formula & symmetry & case & theory & remark & computed band gap [eV] \\
\hline
IrCo3Si4 & R3 & - & r2SCAN+rVV10 & - & 0.00 \\
EuOCl & R-3m & - & HISS & doubtful & 4.54 \\
ordered Cs0.5Rb0.5LiZnO2 & C222, no. 21 & -2% strain applied along the [001] axis & HSE & - & 4.08 \\
Ti3Rh2Pt & P4/mmm & on the lattice of Sc3Rh2Pt & DFT-LDA & - & 0.00 \\
CsNO2 (cesium nitrite) & C2, no. 5 & - & DD-r2SCANH & - & 7.53 \\
ordered BaTeSe0.5S0.5 & P1, no. 1 & ε_biax = -2.4% in the (001) plane & TASK & - & 1.05 \\
Cs2SrCdBi2 & P-4m2, no. 115 & at the lattice parameters of Cs2SrMgBi2 & HSE12 & - & 0.80 \\
Li2PdO2 & Immm, no. 71 & - & HSE & - & 3.19 \\
Ga2AlBSb4 & P3m1, no. 156 & - & rev-vdW-DF2 & - & 0.00 \\
ordered Ge0.25Si0.75O2 & Cmmm, no. 65 & - & GW (G0W0@r2SCAN) & - & 7.20 \\
KTlPdCl3Br & Pm, no. 6 & - & LC-ωPBE+SOC & - & 7.81 \\
Sn2SeTe & R-3m & - & N12 & - & 0.00 \\
Ga2AlB2P5 & Cm, no. 8 & at the lattice parameters of Ga2AlB2As5 & B3LYP & - & 2.27 \\
WNb2Al & P4/mmm & - & WC & - & 0.00 \\
ordered Rb0.5Cs0.5ScS2 & P-6m2, no. 187 & - & DSH & - & 3.53 \\
TaNbRu3 & Cmcm, no. 63 & - & r²SCAN & - & 0.00 \\
Ti2As3S & P4mm & - & rev-vdW-DF2 & - & 0.00 \\
HBiS2 & C2/m, no. 12 & - & HSE06+D3(BJ) & - & 1.58 \\
Pt2AgCu3 & P4/mmm, no. 123 & - & HSE & - & 0.00 \\
AuCuGa & P3m1, no. 156 & - & HSE & - & 0.00 \\
ScSeCl & P63mc, no. 186 & - & r2SCAN+D3(BJ) & - & 2.37 \\
Fe9Zn2Cd & Cmmm, no. 65 & - & PBEsol+DMFT & - & 0.00 \\
ZrSn2Se6 & C2/m, no. 12 & at the lattice parameters of ZrSn2S6 & HSE06+D3(BJ) & doubtful & 0.20 \\
Cd2Sc3InO8 & R-3m & - & MN15-L & - & 2.98 \\
YZr2Al & P4/mmm, no. 123 & - & MS2 & - & 0.00 \\
Ir2Rh & Immm, no. 71 & - & DFT-LDA & - & 0.00 \\
CaAs2 & P21/m, no. 11 & - & LDA (VWN) & - & 0.00 \\
Li2HgGeS2Te2 & C2, no. 5 & - & HSE & - & 1.83 \\
CaAuAl6 & P4/mmm & - & HSE & - & 0.00 \\
ordered RbNaSe0.5Te0.5 & P4mm, no. 99 & - & DFT-LDA & - & 1.61 \\
HfZrLiAg & P4mm, no. 99 & - & HSE & - & 0.00 \\
SrCaO2 & I41/amd & - & GGA-PBEsol & - & 3.33 \\